| Crystal | Symmetry | Case | Method | Remark | Total spin magnetic moment of the cell [μB] | Largest single-site spin moment (m_max) [μB] |
|---|---|---|---|---|---|---|
| orthorhombic MgCoGeO4 | Imma | neutral point defect Mg_Co, 28-atom simulation cell | r²SCAN | - | 3 | 2.430 |
| hexagonal ordered AlSe0.5S0.5 | P-6m2 | neutral point defect Al_S, 32-atom simulation cell | DFT-LDA | doubtful | 0.003 | 0.000 |